DFT results

cubic SiC (F-43m), O interstitial at the C-core Lomer dislocation, Burgers vector 1/2⟨110⟩, line along ⟨110⟩, glide plane (001), core structure: 5/7 ring, one defect per 12.3 Å of line / r2SCAN meta-GGA (remark: the crystal between the cell's cores is strongly sheared) / distance between oxygen and its closest atom in the bulk, charge 0: 1.40 Å / net charge on the oxygen atom from Löwdin population analysis, for the bulk defect with total charge 0: -0.58 e / bulk defect relaxation volume (q = 0): 10.3 Å³